compound; case; method; remark; result
Cl diffusion along the Σ5 (001) twist grain boundary in fcc Ir; -; RPBE; "the same calculation in r2SCAN missed its lab check; may depend on the cell's width"; "E_m of the Cl interstitial/interstitialcy along [310] 1.96 eV; E_m of the Cl interstitial/interstitialcy along [-130] 1.96 eV"
Cl diffusion along the Σ13 (320)[001] symmetric tilt grain boundary in fcc Cu; -; GGA-PBEsol; "the same calculation in r2SCAN missed its lab check; may depend on the cell's width"; "E_m of the Cl interstitial/interstitialcy along [001] 0.84 eV; E_m of the Cl interstitial/interstitialcy along [2-30] 1.43 eV"
Cl diffusion along the coincidence interface of Cu(111) with Al-terminated wurtzite AlN(0001); lattices matched 13:9 by surface cells, in-plane rotation 13.9°, AlN lattice strained to fit by -2.2% and -2.2%; r²SCAN; "this method missed its lab check; an idealized interface"; "E_m of the Cl interstitial/interstitialcy along [-101] 0.71 eV; E_m of the Cl interstitial/interstitialcy along [1-21] 0.71 eV"